crystal & symmetry & theory & calculated band gap E$_g$ [eV] & observed \\
\hline
monoclinic AlCu$_8$GdMg$_3$Se$_{12}$Si$_3$Te$_4$ & No. 6 & DFT-HSE06 & 1.16 & - \\
Ba3Si6O9N4 & P3 & DFT-HSE06 & 6.05 & - \\
monoclinic tantalum pentoxide & No. 12 & DFT-HSE06 & 3.93 & Ta2O5 (phase not stated): band gap 4.2 eV (300 K) \\
Ge2WN4 & P63/mmc & r²SCAN+rVV10 & 1.11 & - \\